Calculated properties

HISS gives a neutral Nb-on-Ta antisite in TaNb3V2C3 in P3m1 (36-atom cell) a DOS within ~0.4 eV of E_F of 0.292 states/eV per atom.

r2SCAN predicts that a neutral V_Al center in barium silver aluminum selenide BaAg₂AlSe₄ in I222 (32-atom supercell) has a DOS within ~0.4 eV of E_F of 0.299 states/eV per atom.

PBEsol gives a neutral V_Mo center in MoNiAu₂ intermetallic in P4mm (32-atom supercell) a DOS within ~0.4 eV of E_F of 0.725 states/eV per atom.

r2SCAN predicts that an Au_Pt center in skutterudite Pt₄SrGe₁₂ (with 25% gold) (remark: doubtful: the average over energy may be far from the value at the Fermi level itself, and can even change the other way) has a DOS within ~0.4 eV of E_F of 0.439 states/eV per atom.

SCAN+rVV10 gives Sc₃CoIn intermetallic in P6₃/mmc a DOS within ~0.4 eV of E_F of 0.794 states/eV per atom.

r2SCAN gives the uranium rhenium boride UReB₃ in P6₃/mmc a DOS within ~0.4 eV of E_F of 0.722 states/eV per atom.

WC predicts that ScRu₂RhGa₄ intermetallic in R3̄m has a DOS within ~0.4 eV of E_F of 0.364 states/eV per atom.

TM gives a Ti_Sc center (next to 3 As, 1 Ge and 2 Se) in Sc₄GeAs₂Se in P2/m (with 25% titanium) a DOS within ~0.4 eV of E_F of 0.375 states/eV per atom.

r2SCAN+SOC predicts that a Sb_Ti center in ZrGa2-type Al₂Ti (1 in every 12 substituted) has a DOS within ~0.4 eV of E_F of 0.465 states/eV per atom.

LDA gives Ti₆CSb in R3̄ a DOS within ~0.4 eV of E_F of 0.876 states/eV per atom.

PBEsol gives WMoRu₆ intermetallic in P3̄m1 a DOS within ~0.4 eV of E_F of 0.985 states/eV per atom.

r2SCAN+rVV10 gives a Ni_Pt center (11-fold site) in platinum germanide Pt₂Ge in P31m (1 in every 18 substituted) a DOS within ~0.4 eV of E_F of 0.222 states/eV per atom.

r2SCAN predicts that the vanadium iron carbide VFe₂C in Pna2₁ (remark: doubtful) has a DOS within ~0.4 eV of E_F of 0.610 states/eV per atom, a spin polarization near the Fermi level of -34.89 %, a largest local spin magnetic moment μ_spin of 2.344 Bohr magnetons and an excess enthalpy over a mechanical mixture of Pnma V₃C and Pnma Fe₃C of -24.16 meV atom⁻¹.

rSCAN predicts that an Ir_Si center in hafnium silicide Hf₂Si in I4/mcm (1 in every 8 substituted) has a DOS within ~0.4 eV of E_F of 0.632 states/eV per atom.

M11-L gives a neutral Al-on-Ru antisite in TiRuNiAl in F-43m (32-atom cell) a DOS within ~0.4 eV of E_F of 0.730 states/eV per atom.

MGGAC predicts that Mn2Al5 in R-3m has a DOS within ~0.4 eV of E_F of 0.366 states/eV per atom.

HSE06 gives an In_Al center in AlZr₃C₂ MAX phase (1 in every 6 substituted) a DOS within ~0.4 eV of E_F of 0.220 states/eV per atom.

HSE06 predicts that the strontium gold silicide SrAuSi in P3̄m1 has a DOS within ~0.4 eV of E_F of 0.558 states/eV per atom.

LAK predicts that ScOsGe in P-62m has a DOS within ~0.4 eV of E_F of 0.223 states/eV per atom.

MS1 gives D019 Ir₃W a DOS within ~0.4 eV of E_F of 0.537 states/eV per atom.

HSE06 predicts that As substituting for P in SrYPt2P2 in P-3m1 (1 in 8) has a DOS within ~0.4 eV of E_F of 0.208 states/eV per atom.

LDA predicts that a neutral V_S center (site 2 of 5) in Sn₂W₂S₇Se in Cm (36-atom supercell) has a DOS within ~0.4 eV of E_F of 0.346 states/eV per atom.

optPBE-vdW predicts that a Mo_Ti center in Ti₂InAl intermetallic in P4/mmm (1 in every 16 substituted) has a DOS within ~0.4 eV of E_F of 0.803 states/eV per atom.

SCAN+rVV10 gives an Y_Ti center in Ti₂Ag intermetallic in I4/mmm (1 in every 18 substituted) a DOS within ~0.4 eV of E_F of 0.673 states/eV per atom.

TASK gives Si substituting for Ge (8-fold site) in Pd25Ge9 in P-3 (1 in 9) a DOS within ~0.4 eV of E_F of 0.384 states/eV per atom.

r2SCAN predicts that ScHfPd₆ intermetallic in P4/mmm has a DOS within ~0.4 eV of E_F of 0.394 states/eV per atom.

r2SCAN+SOC predicts that Lu substituting for Nb in L12 NbRu3 in Pm-3m (1 in 8) has a DOS within ~0.4 eV of E_F of 1.109 states/eV per atom.

PBEsol predicts that the strontium hafnium nitride SrHf₂N₃ in Immm has a DOS within ~0.4 eV of E_F of 0.251 states/eV per atom.

SG4 gives BaCa2Zn11 in Immm a DOS within ~0.4 eV of E_F of 0.356 states/eV per atom and an excess enthalpy over a mechanical mixture of Immm Ca₃Zn₁₁ and Immm Ba₃Zn₁₁ of -13.39 meV atom⁻¹.

r2SCAN gives a La_Sr center in strontium magnesium palladium germanide Sr₂MgPd₃Ge₄ in C222 (1 in every 6 substituted) a DOS within ~0.4 eV of E_F of 0.453 states/eV per atom.

r2SCAN predicts that a neutral C vacancy (site 7 of 7) in Ta4Nb2TiC7 in Cm (42-atom cell) has a DOS within ~0.4 eV of E_F of 0.336 states/eV per atom.

LDA predicts that InCa₃NSb₂ in Immm has a DOS within ~0.4 eV of E_F of 0.189 states/eV per atom.